At the r2SCAN+rVV10 level, the band of the Si-O stretch of OH bonded to Si (mixed with the motion of the slab's own bonds; the higher in wavenumber of 2 such; one mode per cell) at the reacting site after the step O-HfCl3* + H2O2 → O-HfCl2(OOH)* + HCl (earlier: HfCl4 binds at O-H and loses Cl as HCl) on α-cristobalite SiO2(101) with 4.9 single silanols per nm² (1.6 nm² cell) (remark: such values missed their lab check in r2SCAN+rVV10; the product may have lower forms) shows a harmonic frequency of 987 1/cm and a harmonic wavenumber with deuterium substituted for hydrogen of 962 1/cm.